Computed values

formula; symmetry; case; theory; remark; result
MgTlLiSe3; Cm; -; r2SCAN+rVV10; -; "modulus of rigidity (G) 14 GPa; Young's modulus E 37 GPa"
Nb2ZnBa3O9; P-3m1; -; DD-r2SCANH with spin-orbit coupling; -; offset of the lowest direct gap above the band gap computed with DD-r²SCANH 0.23 eV
AlGaP2; P-4m2; -; DFT-r2SCAN; -; clamped-ion permittivity ε∞ computed with the r2SCAN functional 8.33
Ho4Sb3; I-43d; -; DFT-r2SCAN; 4f moments left out; total magnetic moment per atom 0.0 μB/atom
BeCdSi2P4; C2; no spin; DFT-HSE06; -; calculated bandgap 2.0 eV
(210) InPtMg surface; Pnma; -; DFT-r2SCAN; -; vacuum work function 4.2 eV
Cd4SeS3; Pmn2_1; arsenic atom occupying a sulfur lattice site (As_S); r2SCAN+rVV10, against HSE06's band edges; -; "acceptor energy level EA measured from the top of the valence band 0.98 eV; deepest defect level measured from the nearest band edge 0.98 eV"
AlCdAsS; R3m; -; r2SCAN+rVV10; -; incompressibility 70 GPa
(111) GaNiNb4 surface; P4/mcc; non-spin-polarized; DFT-r2SCAN; -; vacuum work function 4.1 eV
ZnCd4Te5; R3m; -; r2SCAN+rVV10; -; ΔEf -0.5 eV/atom
orthorhombic CoLa2O4; Cmce; -; DFT-HSE06; -; total magnetic moment per atom 0.0 μB/atom
V4BaO9; P2/c; -; r2SCAN+U; -; "ΔG_OH* -0.29 eV; O₂ evolution overvoltage 1.39 V; ΔG_O* − ΔG_OH* 0.62 eV; absolute deviation of ΔG_O − ΔG_OH from 1.6 eV 0.98 eV"
GeNb2Te4; P21/c; -; r2SCAN+rVV10; -; calculated bandgap 0.1 eV
Al15Ge16O48B; P3; -; DFT-r2SCAN; -; incompressibility 139 GPa
(110) BiCoZr surface; F-43m; non-spin-polarized; DFT-r2SCAN; -; valence band maximum below the vacuum level 4.1 eV
PtRuV2; I4/mmm; -; DFT-r2SCAN; -; ΔEf -0.4 eV/atom
PbCaK2O4; P2/c; -; DFT-HSE06; -; calculated bandgap 2.9 eV
Au2NaRb2; Immm; -; DFT-r2SCAN; -; "crystallographic density Dx 5.40 g/cm3; atomization energy per atom 2.13 eV/atom; density of states at the Fermi energy 0.28 per eV per atom"
Pt2Ag3LiO6; C2/m; -; DFT-HSE06; -; V/N 13 Å^3/atom
Mo12LuGd7O48; Cm; -; DFT-r2SCAN; -; V/N 17 Å^3/atom
(110) AlPtAc surface; P2_13; -; DFT-r2SCAN; -; "adsorption energy E_ads of H at the r2SCAN level -0.704 eV; E_ads of CO (r2SCAN) -1.55 eV; r2SCAN adsorption energy of H relative to that of CO 0.84 eV"
BaPt; P63/mmc; -; rev-vdW-DF2; -; "crystallographic density Dx 9.16 g/cm3; decomposition energy (negative if stable) -23 meV atom⁻¹; density of states at the Fermi energy 0.25 per eV per atom"
AgIrS2; P21/m; -; DFT-HSE06; -; calculated Eg (direct) 2.09 eV
BiNiLaO; P4/nmm; -; DFT-PBEsol; -; total magnetic moment per atom 0.0 μB/atom